Computed values

formula  space group  case  method  remark  result
Ca6TiO8  Fm-3m  -  DFT-LDA  doubtful: it includes the strain energy of another functional's geometry  enthalpy of formation -3.37 eV atom⁻¹
Nb2V3Fe  R-3m  +1.5% biaxial strain in the (0001) plane  HSE06 hybrid DFT  -  computed energy band gap 0.00 eV
Ge₂Si₃C₂  R3m  at 6 GPa  r2SCAN meta-GGA  -  unit cell dimension a 3.376 Å; c 60.79 Å; crystal density 4.210 g/cc; mean NN distance 2.023 Å; shortest Si–neighbor distance in the first coordination shell 1.866 Å; longest Si–X distance (X = first-shell neighbor) 2.356 Å
Li₂CrOBr₅  Cm  -  r2SCAN+rVV10  -  net magnetic moment μ 0.11 μB/atom
ordered Cd₀.₅Hg₀.₂₅Zn₀.₂₅Se₀.₇₅S₀.₂₅  Pmm2  +1.2% biaxial strain in the (001) plane  r2SCAN meta-GGA  -  E(ε) − E(0) 1.146 meV per atom; direction-averaged in-plane stress σip (positive for tension) 0.573 GPa
Cd₂BeSSe₂  P3m1  -  r2SCAN meta-GGA  -  lowest ω_opt(Γ) (< 0 if imaginary) 30.76 cm^-1
TiNbCo4Al2  Pmm2  -  r2SCAN meta-GGA  -  unit cell dimension a 3.661 Å; b 3.860 Å; c 7.187 Å; crystal density 7.039 g/cc; mean NN distance 2.482 Å
Al₆TeSe₅  C2/m  -  r2SCAN meta-GGA  -  average bond length from Te to its 6 closest atoms 2.841 Å; average bond length from Se to its 6 closest atoms 2.746 Å
hafnium tungstate  P3̄m1  -  r2SCAN+D3(BJ)  without LO-TO splitting  maximum zone-center phonon frequency (no LO-TO splitting) 1060 cm^-1
Mg2Ge3O8  C2/m  -  GGA-PBEsol  -  bulk modulus K 149 GPa
PdAg3N  Pm-3m  -  r2SCAN meta-GGA  -  crystal density 9.614 g/cc; mean NN distance 2.300 Å; unit cell dimension a 4.249 Å; average Ag-site bond length (2 nearest neighbors) 2.124 Å
MoRu₂Ni  P6̄m2  at 6 GPa  r2SCAN meta-GGA  -  volumetric change -2.053 %
MgScIrNi  F4̄3m  on the lattice of MgScIrRh  r2SCAN meta-GGA  -  density of states within about 0.2 eV of the Fermi energy 0.330 states/eV per atom; mean Fermi speed 4.855 10⁵ m/s; electron spin polarization in an energy window around EF 7.39 %; maximum atom-resolved spin moment 0.378 Bohr magnetons
Mg₆S₅Te  Cm  -  vdW-DF  -  hole effective mass (harmonic mean over directions) 0.572 m0
ZrFe₄Au  F4̄3m  -  r2SCAN meta-GGA  -  atomic volume 14.1 Å³/atom
Ba₂SrSc  Pmmm  -  TM  -  atomic volume 45.2 Å³/atom
PtAg₅  P6̄m2  -  r2SCAN meta-GGA  -  density of states within about 0.2 eV of the Fermi energy 0.310 states/eV per atom; orientationally averaged unscreened plasma frequency 7.746 eV; intraband plasma frequency ωp (E ∥ ab) 8.498 eV; bare c-axis plasma frequency ωp,c 5.963 eV; product of resistivity and electron mean free path, averaged over directions 9.377 10⁻¹⁶ Ω m²; in-plane ρ0 × λ (⊥ c) 7.709 10⁻¹⁶ Ω m²
Na2LiVS2Se2  P2  -  r2SCAN meta-GGA  -  atomic volume 36.1 Å³/atom
ordered ZnAl₀.₅Ga₀.₅PO  Pc  -  r2SCAN meta-GGA  -  average Ga nearest-neighbor distance 1.940 Å; average Al nearest-neighbor distance 1.802 Å
MgZnTiSnO₆  R3  -  GGA-PBEsol  -  static k value 18.4
CuCd₂AlSe₄  I4̄2m  -  GGA-PBEsol  -  enthalpy of formation -0.57 eV atom⁻¹
Bi2ScAlO6  R3  -  MS1  -  computed energy band gap 3.18 eV
Be₂Zn₃S₄Se  I4̄m2  +2.4% shear strain between [100] and [001]  r2SCAN+D3(BJ)-ATM  -  average high-frequency dielectric constant 5.375; orientationally averaged refractive index in the long-wavelength limit 2.318
BaYF5  P4/mmm  -  PET-MAD-S 1.6 (machine-learned potential)  -  atomic volume 14.1 Å³/atom
Ga₄In₂PSb₅  P3m1  +2.4% biaxial strain in the (11-20) plane  r2SCAN meta-GGA  -  ε⊥ (normal to the (112̄0) plane) -1.363 %
Rb₂GeF₄Br₂  I4/mmm  -  HSE06 hybrid DFT  -  unit cell dimension a 7.170 Å; c 9.062 Å; crystal density 3.417 g/cc; mean NN distance 2.191 Å; average bond length from Rb to its 4 closest atoms 2.882 Å
KLiCdO₂  P3m1  -  r2SCAN meta-GGA  -  atomic volume 14.6 Å³/atom
LaFCl₂  C2/c  -  SevenNet-0 (machine-learned potential)  -  atomic volume 24.3 Å³/atom
Zr₃PbO₈  I4̄2m  -  AM05  doubtful  hole effective mass (harmonic mean over directions) 1.902 m0
KAg₂PSe₄  I4̄2m  -  HSE06 hybrid DFT  -  computed smallest direct gap 2.097 eV; hole effective mass (harmonic mean over directions) 0.517 m0
FeC2N2S2  C2/m  -  OFR2  not the ground state  net magnetic moment μ 0.57 μB/atom
ordered LaIn₀.₅Ga₁.₅Al₂  Amm2  -0.8% uniaxial strain along [001]  r2SCAN meta-GGA  without LO-TO splitting  maximum zone-center phonon frequency (no LO-TO splitting) 288 cm^-1